Computed values

crystal	space group	system	theory	result
orthorhombic TaPt$_{2}$	#63	-	r2SCAN meta-GGA	density 19.62 g/cm³; energy above the convex hull of competing phases -64 meV/atom; energy of cohesion 7.26 eV per atom; total density of states (TDOS) at E$_{F}$ 0.35 per eV per atom
trigonal ordered Sn$_{0.75}$Ge$_{0.25}$O$_{2}$	#154	-	a fit to the RPA's screening (on r2SCAN's bands)	screening parameter μ 1.28 Å⁻¹
orthorhombic strontium digermanide	-	-	DD-RSH-CAM with spin-orbit coupling	calculated DD-RSH-CAM minimum direct gap minus fundamental gap 0.25 eV
Li2SiS3	Cmc21	-	HSE06 hybrid DFT	calculated electronic band gap 4.1 eV
tetragonal ordered Mg$_{0.8}$Cd$_{0.2}$Te	#82	temperature: 300	r2SCAN meta-GGA	c-axis lattice thermal conductivity at room temperature from the Boltzmann transport equation with r2SCAN 6.19 W/(m K)
ScAu2Al	Fm-3m	-	r2SCAN meta-GGA	formation energy from the elements -0.7 eV per atom
Mg2HgCdSe4	I-42m	-	HSE06 hybrid DFT	calculated minimum direct band gap 1.98 eV
hexagonal Ru$_{2}$B$_{3}$	#194	-	phonons alone in r2SCAN, at 300 K	mean free path of conduction electrons at room temperature with the r2SCAN meta-GGA 30.7 nm
tetragonal TiNi$_{6}$Ga (001) surface	#123	-	r2SCAN meta-GGA	E$_{surf}$ 2.2 J m⁻²
La3Cu2Sn3	Cmcm	-	r2SCAN meta-GGA	density 7.18 g/cm³; energy above the convex hull of competing phases 49 meV/atom; energy of cohesion 4.35 eV per atom; total density of states (TDOS) at E$_{F}$ 0.48 per eV per atom
tetragonal Pd$_{5}$InP (111) surface	#123	-	r2SCAN meta-GGA	E$_{surf}$ 1.5 J m⁻²
monoclinic Nb$_{2}$PtTe$_{6}$	#12	spin-orbit: if heavy	the Boltzmann equation for a metal (r2SCAN, scaled by Ziman's formula, with PBEsol's spin-orbit correction)	phonon-limited resistivity at 77 K from the Ziman formula (r2SCAN, including any spin-orbit correction) 26.68 uOhm cm
Sc2RhAl	Fm-3m	(331) surface	r2SCAN meta-GGA	E$_{surf}$ 1.4 J m⁻²
CsO3	P21/c	-	r2SCAN+U with independent particles and r2SCAN+U's gap	spread of the absorption onset energy E$_{onset}$ between polarisations 0.02 eV; ε$_{∞}$ (IPA) 2.91; abs. coeff. (589 nm) 0.00 per μm; maximum theoretical power conversion efficiency (PCE) of a solar absorber layer 50 nm thick 4.0 %
tetragonal In$_{2}$SbTe	#123	-	G₀W₀@r2SCAN	τ$_{e}$ at 2 eV (G₀W₀) 10.0 fs; λ$_{IMFP}$ of electrons at an energy of 2 eV (G0W0) 8.8 nm; λ$_{IMFP}$ of electrons at an energy of 5 eV (G0W0) 2.9 nm; inelastic lifetime τ of 2 eV holes in the G0W0 approximation 6.2 fs; inelastic mean free path (IMFP) of 2 eV holes from G₀W₀ 5.1 nm
TaSbO4	Pnna	-	HSE06 hybrid DFT	formation energy from the elements -2.3 eV per atom
orthorhombic VCoB$_{3}$	#63	-	r2SCAN meta-GGA	bulk modulus 306 GPa
K5Bi2Sb2	C2/m	-	r2SCAN+rVV10	bulk modulus 16 GPa
defect chalcopyrite zinc gallium selenide	#82	-	HSE06 hybrid DFT	electron complexity factor (HSE06) 1; HSE06 electron effective mass along the lightest direction 0.17 mₑ; HSE06 electron effective mass along the heaviest direction 0.22 mₑ; smallest HSE06-calculated vertical energy difference between the electron band and the next band near the CB edge 0.97 eV; assured electron complexity factor (HSE06) 1; assured m*$_{DOS}$,e (HSE06) 0.17 mₑ
rhombohedral BiScS$_{3}$	#161	-	r2SCAN+rVV10	cell volume per atom 24 Å^3/atom
ScTaGe	P4/nmm	-	r2SCAN meta-GGA	cell volume per atom 19 Å^3/atom
monoclinic SrFe$_{2}$(SeO$_{3}$)$_{4}$	#10	-	r2SCAN+U	formation energy from the elements -1.4 eV per atom
MgAl2O4 spinel	Fd-3m	gap: HSE06, wavelength: 589, thickness: 500	r2SCAN meta-GGA	calculated Kane energy at the minimum direct band gap 12.41 eV
tetragonal YAgSb$_{2}$	#129	-	r2SCAN meta-GGA	density 7.43 g/cm³; energy above the convex hull of competing phases -5 meV/atom; energy of cohesion 3.72 eV per atom; total density of states (TDOS) at E$_{F}$ 0.27 per eV per atom